First-principles data

densified amorphous SiO2, reaction Si-O + HCl → Si-Cl + H-O of one molecule with one Si-O bond, at the bond with the lowest transition state found; r²SCAN+rVV10 (remark: barely checked against measurements; the glass is a bond-switching model; probably about 0.2 eV too low, to judge by coupled cluster on molecules; a higher saddle may lie on the way); E_act with respect to the molecule's most favorable state next to the bond: 0.62 eV
aminated monoclinic HfO2(001), with 3.8 bridging NH2 and 3.8 bridging OH per nm², reaction N-H* + MoO2Cl2 → N-MoO2Cl* + HCl (first ligand exchange), 1.06 nm² supercell; RPBE//r²SCAN+rVV10 (remark: not checked against measurements); energy change from the separated reactants to the separated products, at the energetically preferred site found: 0.54 eV